First-principles data

With r2SCAN on HSE06 geometries, we obtain for In on Hf's site next to a vacancy of O in monoclinic HfO2 (space group P21/c) (charge 0, spin 1/2, on the O site with 3 Hf at a mean 2.08 Å, about C1 symmetry, nucleus: Hf with 6 O at 1.99 to 2.22 Å, 3.26 Å from the atom with the most spin) (remark: this charge is never the stable one; the isotropic part lacks core polarization) an isotropic component of the ¹⁷⁷Hf hyperfine tensor of 54.8 MHz and a dipolar ¹⁷⁷Hf hyperfine coupling constant T (A∥ = a_iso + 2T) of 5.23 MHz.